Q: What does rev-vdW-DF2 give for N in place of one Cu atom 1.0 Å below the Al-terminated θ-CuAl2(001) surface (N relaxes off the site) (remark: metastable, as a structure with a displaced host atom lies lower)?
A: The perpendicular height of nitrogen measured from the outermost atoms of the clean surface is 0.33 Å, the displacement Δr of N from its nominal lattice site is 1.31 Å, the nearest-neighbor N–Al distance is 1.97 Å, the Bader net atomic charge Q(N) is -2.40 e and the maximal displacement magnitude among host atoms is 0.40 Å.